## monoclinic ZrO₂ [P2₁/c, No. 14], Te(O), on the O site with 4 Zr neighbours at a mean 2.21 Å, net spin 1 μB at charge +5 and 0 μB at charge +4, in a metastable form at charge +4
HSE06 results
remark: it has rearranged away from the named sites; one charge is never the lowest (negative U); an unsure charge correction; such values missed their lab check
spectral width of the emission at T = 0 K (e⁻ capture, initial q = +5): 0.45 eV

## rutile (TiO₂), Va(Ti), charge 0, spin 1, about C1 symmetry
r2SCAN on HSE06 geometries results
remark: such values missed their lab check; the state is in doubt; not corrected for spin contamination
spin-spin contribution to the zero-field splitting D: 54323 MHz
magnitude of the transverse zero-field splitting from dipolar spin-spin coupling alone: 456 MHz

## gaseous LuCl3, name: lutetium trichloride
r2SCAN-D4//ωB97X-D3(BJ) results
remark: not checked against measurements
vertical ionisation energy (VIE): 10.70 eV
adiabatic IP: 10.51 eV
vertical electron affinity (VEA): 1.56 eV
adiabatic electron affinity: 1.61 eV
vertical detachment energy of the anion: 1.81 eV

## reaction CH₂NH* → CH₂* + NH* on Si-terminated PtSi(011) (axes b < a < c)
harmonic transition-state theory on r2SCAN+rVV10//rev-vdW-DF2 results
remark: the same calculation in rev-vdW-DF2 missed its lab check on barriers; the surface itself rearranges
300 °C reverse rate constant per site at unit coverages, log10(k/s⁻¹): 6.4

## pristine p(2×2)-reconstructed Si(100) with buckled dimers, Si atom (bonded to N and 3 C; one of 2 alike) of intact adsorbed SiMe3(NHSiMe3), coverage 0.85 per nm²
r2SCAN ΔSCF on r2SCAN+rVV10 geometries results
remark: its lab check passed, but had no case like this; at best metastable, as a reacted form is lower
Si 2p3/2 core ionization energy (relative to the vacuum level of the surface with no adsorbate, calibrated using one experimental peak): 106.67 eV
Si 2p3/2 binding energy shift relative to the substrate peak: 2.43 eV
initial-state contribution to the Si 2p3/2 core-level shift relative to the substrate peak: 0.88 eV
final-state contribution to the Si 2p3/2 core-level shift relative to the substrate peak: 1.55 eV

## α-cristobalite SiO2(101) with 4.9 F per nm², ligand transfer F* + Hacac → acac* + HF, which hands acac to a top Si atom (originally bonded to 3 O and 1 F), 1.63 nm² cell
transition-state theory on r2SCAN+rVV10 results
remark: this method missed its lab check on barriers; the products lie above the transition state
base-10 logarithm of the forward rate per unoccupied site in s⁻¹, from the gas at 1 Torr, 150 °C: -8.5
base-10 logarithm of the forward rate per unoccupied site in s⁻¹, from the gas at 1 Torr, 250 °C: -7.0
base-10 logarithm of the forward rate per unoccupied site in s⁻¹, from the gas at 1 Torr, 350 °C: -5.9
log10 of the unimolecular rate constant in s⁻¹ at 150 °C, adsorbed state to transition state: -2.1
log10 of the unimolecular rate constant in s⁻¹ at 250 °C, adsorbed state to transition state: 0.5
log10 of the unimolecular rate constant in s⁻¹ at 350 °C, adsorbed state to transition state: 2.3

## Ge⁺ + H⁻ ion-pair channel in gas-phase electron–GeH collisions
PBE0-D3(BJ)//ωB97X-D3(BJ) results
remark: not checked against measurements
thermochemical threshold E_th(0 K): 9.98 eV

## Ir [Fm-3m, No. 225], Sᵢ, under 1 bar of S2, if no compound forms
r2SCAN results
remark: not checked against measurements; the small cell strains the interstitial, raising its energy
log10 of the sulfur solubility (atoms per host atom) at 100 °C: -66.0
log10 of the sulfur solubility (atoms per host atom) at 400 °C: -39.0
log10 of the sulfur solubility (atoms per host atom) at 800 °C: -26.5

## Ru [P6₃/mmc, No. 194], diffusion of interstitial oxygen
RPBE on rescaled r2SCAN geometries results
remark: the same calculation in r2SCAN missed its lab check on diffusivities; reaching this path from the most stable site may cost more
migration barrier for 3D diffusion without ZPE correction: 1.31 eV
E_m for 3D diffusion (incl. r2SCAN ZPE): 1.27 eV

## δ-ZrH₂, r2SCAN structure
LAK + Boltzmann transport with a constant relaxation time results
remark: the same calculation in r2SCAN missed its lab check on Hall coefficients for a constant mean free path; the lattice has imaginary phonons at 295 K in one or more functionals
ordinary low-field Hall coefficient R_H at 295 K (negative for electrons): -0.982 ×10⁻¹⁰ m³/C

## gaseous RhI3, name: rhodium triiodide
ωB97M-V without VV10//ωB97X-D3(BJ) results
remark: a ground state's spin is unsure
total dipole moment: 1.59 D

## gas-phase dissociative ionization e⁻ + SiF(NHMe) → SiF⁺ + NHMe + 2 e⁻
CCSD(T)//ωB97X-D3(BJ) results
remark: not checked against measurements
thermochemical threshold E_th(0 K): 11.78 eV

## fragmentation of an isolated P₂H₄ molecule into PH₂⁻ and PH₂ upon electron attachment, parent molecule: diphosphane
ωB97M-V//ωB97X-D3(BJ) results
remark: not checked against measurements
thermochemical threshold E_th(0 K): 1.23 eV

## CH₃CO* dissociation to CH₃C* + O* at the (111) surface of rhodium
harmonic transition-state theory on RPBE//rev-vdW-DF2 results
log10 of the forward rate constant in s⁻¹ at 200 °C: -3.0
log10 of the forward rate constant in s⁻¹ at 300 °C: -0.3
log10 of the forward rate constant in s⁻¹ at 400 °C: 1.6
300 °C reverse rate constant per site at unit coverages, log10(k/s⁻¹): -1.5

## diamond (C), Bᵢ, neutral, 1 unpaired electron
r2SCAN + T-matrix and Boltzmann transport results
remark: this method missed its lab check; leaves out scattering by the defect's spin or reorientation
concentration of defects at which the phonon thermal conductivity at room temperature falls by 10%: 1.7e+18 cm⁻³
concentration of defects at which the phonon thermal conductivity at room temperature falls by 50%: 2.4e+19 cm⁻³

## gas-phase dissociative ionization e⁻ + TiF2(NMe2)2 → TiF(NMe2)2 + F⁺ + 2 e⁻
B2GP-PLYP-D3(BJ)//ωB97X-D3(BJ) results
remark: not checked against measurements
thermochemical threshold E_th(0 K): 23.59 eV

## GaP [F-43m, No. 216], As substituting for Ga at the (110) antiphase boundary, after sliding sideways from the ideal structure, charge 0
PBEsol on rescaled r2SCAN geometries (VASP) results
remark: not checked against measurements; the reference site may not be converged
E_seg at the site nearest the fault plane, negative for binding: -0.487 eV

## gas-phase reaction Al(CH3CH(CH3)O)(N(CH3)2)2 → AlH(CH3CH(CH3)O)(N(CH3)2) + CH3NCH2
ωB97M(2)//PBE0-D3(BJ) results
remark: not checked against measurements
reaction enthalpy Δ_rH at T = 298 K: 162.0 kJ/mol

## gaseous NbEtF4, name: ethyltetrafluoroniobium
ωB97X-D3(BJ) results
Hirshfeld atomic charge of Nb: 1.04 e
charge on the ethyl moiety from Hirshfeld population analysis: -0.06 e
least positive Hirshfeld charge at a single F center: -0.26 e
maximum Hirshfeld atomic charge q_max(F): -0.23 e

## bare a-InGaZnO₄ surface, C atom (bonded to 3 H and Si; one of 2 alike) of intact adsorbed SiMe2(NMe2)2, coverage 0.86 per nm²
PBEsol ΔSCF on r2SCAN+rVV10 geometries results
remark: its lab check passed, but had no case like this; one small patch, and a learned potential made the glass
C 1s core ionization energy (relative to the vacuum level of the surface with no adsorbate, calibrated using one experimental peak): 290.66 eV

## gas-phase reaction HfCl4(OH2) → HfCl4 + H2O
a collision-limit estimate on PBE0-D3(BJ) results
remark: not checked against measurements
upper bound on log10(k∞/s⁻¹) at 200 °C: 9.9
upper bound on log10(k∞/s⁻¹) at 300 °C: 10.9
upper bound on log10(k∞/s⁻¹) at 400 °C: 11.6

## bare RuAl (110) substrate, C atom (bonded to H, 2 C and Co; one of 6 alike) of intact adsorbed CoCp2, coverage 1.00 per nm²
PBEsol ΔSCF on r2SCAN+rVV10 geometries results
remark: its lab check passed, but had no case like this; partly dissociated, with a bond stretched by over 18%; at best metastable, as a reacted form is lower
BE(C 1s) relative to the Fermi edge with single-line experimental calibration: 284.49 eV

## bare Si(100), with buckled dimers (p(2×2)) versus amorphous Si2N2O with 1.7 NH2, 3.4 OH and 3.4 NH per nm², initial uptake of SiH4 with no inhibitor, precursor at 10 Pa
transition-state theory on HSE06-D3(BJ)//r2SCAN+rVV10 (no better than guessing on published processes) results
remark: r2SCAN+rVV10 missed its lab check on sticking probabilities; first steps on ideal surfaces, not a film's selectivity; one patch of a glass that a learned potential made; the slab has a lower form; this approach missed its lab check on selectivity
log10 of the ratio of the uptake rate on bare Si to that on Si₂N₂O at 400 °C: 9.1
log10 of the ratio of the uptake rate on bare Si to that on Si₂N₂O at 500 °C: 7.9
log10 of the ratio of the uptake rate on bare Si to that on Si₂N₂O at 600 °C: 6.1

## InP, Hf(In), charge +1, no free-carrier scattering, 1e20 defects/cm³
HSE06 (partly with r2SCAN force constants) + T-matrix and Boltzmann transport results
remark: the same calculation in r2SCAN missed its lab check on dopants that give free carriers; the defect's scattering is probably a little low
phonon thermal conductivity k_ph at room temperature for a Casimir length of 20 nm: 4.30 W/mK
phonon thermal conductivity k_ph at room temperature for a Casimir length of 100 nm: 10.2 W/mK
phonon thermal conductivity k_ph at room temperature for a Casimir length of 1000 nm: 20.5 W/mK